1. Cu5Rh4 (space group I4/mmm): r2SCAN average DOS within approximately ±0.4 eV of the Fermi level 1.053 states/eV per atom
2. AgFe5Ge2 (space group R3m), close pair: HSE06 average DOS within approximately ±0.4 eV of the Fermi level 0.297 states/eV per atom, spin polarisation near the Fermi level -33.47 %, M_tot per cell 28.93 μB, largest single-site spin moment (m_max) 3.070 μB
3. Cu2AgSbTe4 (space group I-42m): LDA average DOS within approximately ±0.4 eV of the Fermi level 0.370 states/eV per atom
4. NbZrCN (space group P3m1): LDA average DOS within approximately ±0.4 eV of the Fermi level 0.239 states/eV per atom
5. ordered Sn0.5Ge0.5 (space group Cm), neutral lithium interstitial (Li(i)), 36-atom cell: LDA average DOS within approximately ±0.4 eV of the Fermi level 0.159 states/eV per atom
6. CuNiCo4 (space group P3m1), iron replacing cobalt (Fe(Co)) (site 4 of 8), 12.5% Fe: HISS (remark: doubtful: the cell isn't fully relaxed) average DOS within approximately ±0.4 eV of the Fermi level 0.277 states/eV per atom, spin polarisation near the Fermi level -20.68 %, M_tot per cell 18.55 μB, largest single-site spin moment (m_max) 3.199 μB
7. In7Pd3 (space group Im-3m), magnesium replacing palladium (Mg(Pd)), 1 in 12: optPBE-vdW average DOS within approximately ±0.4 eV of the Fermi level 0.242 states/eV per atom
8. La4Mg3 (space group P2/m), neutral missing lanthanum atom (v(La)) (15-fold site), 28-atom cell: PBEsol average DOS within approximately ±0.4 eV of the Fermi level 1.375 states/eV per atom